{"compound": "TiCl2F", "space_group": "P42/mmc", "method": "r²SCAN+U+rVV10", "crystal density [g/cm3]": 2.80, "E_compound − E_competing phases [meV/atom]": 31}
{"compound": "BeB5Se", "space_group": "C2/m, no. 12", "method": "HSE06", "calculated E_gap [eV]": 0.00}
{"compound": "AsCl3", "space_group": "P2_12_12_1, no. 19", "method": "HSE06", "calculated smallest valence-to-conduction band separation at the same k-point [eV]": 5.27}
{"compound": "Mn2VAl", "space_group": "Fm-3m, no. 225", "system": "double counting: fixed, kelvin: 600", "method": "PBEsol+DMFT at 600 K with a fixed double counting", "percentage of magnetic-ion-derived states at the poorer edge of the DMFT gap E_g, reported as 0 if E_g is zero or set by a wide band [%]": 0.0, "average long-lived magnetic moment of the Mn atoms from DMFT [μ_B]": 1.5}